DFT results

FeAsO4 [Imma] (element: Li) was studied in the filling of voids (r2SCAN+U), in part estimated by learned potentials, where its energy above rivals once filled with Li equals 57 meV per atom.